First-principles data

- Li4I3Cl [Pm-3m]: GGA-PBE formation energy from the elements -1.38 eV per atom
- AlB2-type molybdenum diboride, pressurized to 16 GPa: GGA-PBE DOS near EF (about ±0.2 eV) 0.471 states/eV per atom, mean Fermi velocity ⟨vF⟩ 6.709 10⁵ m/s
- CdInAlO4 [R3m]: GGA-PBEsol Debye temperature derived from elastic moduli 368.3 K
- rhombohedral germanium(II) telluride, -0.75% isotropic strain within the (0001) plane: rSCAN energy difference ΔE with respect to the unstrained lattice 1.015 meV/atom, average in-plane stress (tensile positive) -0.708 GPa
- Pd [Fm-3m], at 20 GPa: GGA-PBE DOS near EF (about ±0.2 eV) 2.040 states/eV per atom, mean Fermi velocity ⟨vF⟩ 3.061 10⁵ m/s, directionally averaged bare plasma frequency 7.697 eV, direction-averaged resistivity scaling figure of merit (ρ0λ) 4.021 10⁻¹⁶ Ω m²; vs measured: Pd (Fm-3m) at ambient pressure: plasma energy 6.5 eV (crystalline, Drude range up to 0.16 eV, damping 0.16 eV, optical)
- Hg2SeS [P-4m2]: GGA-PBEsol bulk modulus K 55 GPa
- HfZrN2 [P4/mmm]: r²SCAN bulk modulus K 273 GPa
- magnesium tin nitride [R-3m]: GGA-PBEsol bulk modulus K 170 GPa
- GaAlBP3 [P3m1]: PBE+D3 theoretical smallest direct gap 1.038 eV
- HfZrTi2N4 [Cmmm]: GGA-PBEsol formation energy from the elements -1.86 eV per atom
- Al2PAs [P3m1], +2.4% isotropic strain within the (11-20) plane: GGA-PBE mh* (harmonic average over directions) 0.296 m₀, energy difference ΔE with respect to the unstrained lattice 12.00 meV/atom, average in-plane stress (tensile positive) 3.569 GPa
- InPd2Sb [P-6m2]: GGA-PBEsol lowest Γ-point phonon frequency excluding acoustic modes (imaginary reported as negative) 112.7 cm-1, phonon-limited basal-plane resistivity at 300 K 11.59 micro-ohm cm, ρc (phonon-limited, 300 K) 29.46 micro-ohm cm, dimensionless electron–phonon coupling λel-ph 0.486, 300 K electron mean free path 7.608 nm
- Al2Sn [Fm-3m]: MACE-MPA-0 (machine-learned potential) formation energy from the elements 0.31 eV per atom
- 2H-SiGe: GGA-PBEsol theoretical VBM–CBM gap 0.35 eV; vs measured: Si0.5Ge0.5 (alloy, amorphous): optical gap 1.45 eV (film, hydrogenated a-Si,Ge:H, about 50 at.% Ge, glow discharge, Tauc plot)
- RuIrGeV [P4mm]: GGA-PBE DOS near EF (about ±0.2 eV) 0.843 states/eV per atom, mean Fermi velocity ⟨vF⟩ 3.751 10⁵ m/s
- zinc monoselenide [Fm-3m]: GGA-PBEsol mean Fermi velocity ⟨vF⟩ 5.150 10⁵ m/s, energy difference ΔE with respect to the zincblende phase 257.3 meV/atom